Ge4Se3S (space group Pm) by PET-OMAD-S (machine-learned potential) (remark: doubtful: it includes the strain energy of another functional's geometry) -> energy of mixing ΔE_mix (reference states: GeSe and GeS, both in space group Pnma) 4.220 meV per atom